Ce2Ag2O2TeS [Imma] by HSEsol -> magnetization M 0.2 μB/atom
Zr2Ta2C3 [C2/m], +4.5% shear strain between [001] and [010] by DFT (r2SCAN) -> computed bandgap energy 0.0 eV